Computed values

Crystal  Symmetry  Case  Theory  Remark  Magnetic moment per atom [μ_B/atom]  experiment
Y2CoSb2  P63/mmc  -  GGA-PBE  -  0.19  -
Ni$_{6}$InSn  P4/mmm, tetragonal  -  GGA-PBE  -  0.10  -
Fe2Co3Pt3  P-4m2  +1.2% uniaxial strain along [001]  GGA-PBE  -  1.50  -
Cu$_{2}$NiSe$_{3}$  P$\bar{6}$m2, hexagonal  at 1.5 GPa  r²SCAN  doubtful  0.18  -
nickel (Ni)  -  +2.4% equibiaxial strain in (111)  GGA-PBE  -  0.62  unstrained Ni (Fm-3m): saturation moment per atom = 0.606 μB (extrapolated to 0 K)
Ag$_{4}$Cr$_{3}$MnO$_{8}$  C2/m, monoclinic  -  r²SCAN  -  0.81  -
Hg$_{4}$Cr$_{2}$As$_{3}$I$_{3}$  Pm, monoclinic  ferromagnetic (010) sheets with alternating magnetization  GGA-PBEsol  -  0.12  -
double perovskite barium nickel tungstate  -  -  r²SCAN  -  0.19  -
calcite-type nickel(II) carbonate  -  [11$\bar{2}$0]–[1$\bar{1}$00] shear strain: +1.5%  GGA-PBEsol  -  0.00  -
Fe$_{3}$NiB$_{4}$  Pm, monoclinic  +0.8% equibiaxial strain in (010)  optB88-vdW  -  0.31  -
MoReS$_{3}$Se  P3m1, trigonal  -  GGA-PBE  -  0.08  -
PtNi$_{5}$  Cmmm, orthorhombic  +2% axial strain in the [001] direction  WC  -  0.60  -
VSeS  P$\bar{6}$m2, hexagonal  -  GGA-PBE  -  0.27  -
PbCo$_{2}$ZrO$_{6}$  P4/mmm, tetragonal  -  GGA-PBEsol  doubtful  0.04  -
MgCo$_{3}$Zn$_{4}$O$_{8}$  P3m1, trigonal  -  PBE+U  -  0.19  -
RbPtVF$_{6}$  Imma, orthorhombic  -  PBE+U  -  0.00  -
VNbO4  Imm2  -  TPSS  -  0.33  -
VSnS$_{2}$Se$_{2}$  P3m1, trigonal  -  LDA  -  0.17  -
Zr$_{2}$FeSe$_{2}$S$_{2}$  Cm, monoclinic  -0.5% equibiaxial strain in (001)  LDA  -  0.29  -
Cu$_{4}$GaTaO$_{8}$  I$\bar{4}$m2, tetragonal  -  GGA-PBEsol  -  0.27  -
hexagonal BaVSe$_{3}$  -  +2% equibiaxial strain in (0001)  r²SCAN  -  0.20  -
CoF2  P42/mnm  +0.8% biaxial strain in the (001) plane  HSE03  -  1.00  -
Mn$_{2}$CoFe  P4/mmm, tetragonal  -  WC  -  1.77  -
CdSn$_{3}$Cu$_{2}$O$_{6}$  P4mm, tetragonal  -2.25% equibiaxial strain in (001)  LDA  -  0.00  -